With r2SCAN+rVV10, we obtain for a niobium (110)/magnesium oxide (001) stack a spacing of 2.58 Å.
Calculations on F-43m Li2AgSb(110) on P-3m1 ZrS2(0001) with r2SCAN+rVV10 with HSE06 band edges yield a valence offset (film less substrate) of 1.83 eV and a conduction offset (film less substrate) of 0.821 eV.
With r2SCAN+rVV10, we obtain for Imma Zn2SnO4(010) [spinel (110)] on I-42d SiO2(100) a shortest distance across of 1.61 Å.
With r2SCAN+rVV10, we obtain for barium hexafluorotitanate (11-20) with a platinum (111) overlayer (remark: this method failed a lab check: work of separation) a work of separation of 0.427 J/m².
With r2SCAN+rVV10, we obtain for cubic cadmium sulfide (111)B with a strontium fluoride (111) overlayer, fit 3 a work of separation of 0.605 J/m², a shortest distance across of 2.49 Å and an interface dipole of -0.605 eV.
With r2SCAN+rVV10 with HSE06 band edges, we obtain for Ibam Ba2ZnBi2(010) on I4/mmm SrO2(001) a valence offset (film less substrate) of 2.58 eV and a conduction offset (film less substrate) of -2.09 eV.
Calculations on calcium orthogermanate (100) with a dicalcium silicate (100) overlayer with r2SCAN+rVV10 yield a work of separation of 2.18 J/m², a shortest distance across of 2.42 Å and an interface dipole of 0.233 eV.
Calculations on the t-ZrO2 (001)/tellurium (10-10) interface, fit 2 with r2SCAN+rVV10 with HSE06 band edges yield a valence offset (film less substrate) of -3.79 eV and a conduction offset (film less substrate) of 1.49 eV.
With r2SCAN+rVV10, we obtain for Fm-3m Al(111) on F-43m BAs(110) (remark: this method failed a lab check: work of separation) a work of separation of 1.29 J/m².
Calculations on the strontium oxide (100)/sodium nitrate (10-14) interface with r2SCAN+rVV10 with HSE06 band edges yield a valence offset (film less substrate) of 3.17 eV and a conduction offset (film less substrate) of 2.82 eV.
With r2SCAN+rVV10, we obtain for an iridium (001)/beryllium oxide (10−10) stack (remark: this method failed a lab check: a work of adhesion's change between two substrates) a work of separation of 0.970 J/m², a work of adhesion (at most twice the metal's surface energy) of 0.969 J/m² and a contact angle of 137 degrees.
With r2SCAN+rVV10, we obtain for manganese telluride (10-10) with a zinc telluride (100) overlayer, fit 2 a work of separation of 0.831 J/m², a shortest distance across of 2.61 Å and an interface dipole of 0.146 eV.
With r2SCAN with HSE06 band edges, we obtain for the erbium/silicon (111) interface (remark: 4f levels left out) an electron barrier of 0.0963 eV and a hole barrier of 1.02 eV. Experiment gives Er on Si a Schottky barrier for electrons of 0.33 eV (lightly doped n-type, diode saturation current) and a Schottky barrier for holes of 0.68 eV (p-type Si, polycrystalline metal; C-V value slightly higher, I-V).
With r2SCAN+rVV10, we obtain for hexagonal gallium nitride (10-10) with a silica (001) [P4_12_12] overlayer a work of separation of 0.611 J/m², a shortest distance across of 1.76 Å and an interface dipole of 0.504 eV.
Calculations on a ruthenium aluminide (100) contact to magnesium oxide (100), fit 2 with r2SCAN+rVV10 with HSE06 band edges (remark: this method failed a lab check: a barrier's change between two metals on one substrate) yield an electron barrier of 3.12 eV and a hole barrier of 3.57 eV.
With r2SCAN+rVV10, we obtain for scandium tantalate (010) with a neodymium oxide (01-11) overlayer a work of separation of 1.42 J/m², a shortest distance across of 2.01 Å and an interface dipole of -0.292 eV.